Simulation summary

According to DFT (LDA), the Sc4Zr5(101) surface (I4/mmm) (8.1 Å film) has a work function of 3.5 eV.
At the DFT-r2SCAN level, Zr8Zn7Cu (I4/mmm) (close pair) shows a shortest distance between the two Cu atoms of 3.455 Å.
According to GAM, niobium replacing molybdenum in MoPd6Zn (P4/mmm) (1 in 4) has a substitution energy of -1.7 eV.
According to optB88-vdW, the (100) surface of Pb3CdS4 (Imm2) (10.1 Å film) has an electron affinity of 4.3 eV.